DFT-HSE06 predicts that Tl2HgSiSe4 (space group I-42m) has a calculated energy band gap of 1.43 eV.
DFT-r2SCAN gives rhombohedral TiV7 (space group R-3m, No. 166) a maximum atomic magnetic moment μ_max of 1.06 μ_B, a spontaneous magnetization of 0.00 T and a Fermi-level spin polarization magnitude of 0.00 %.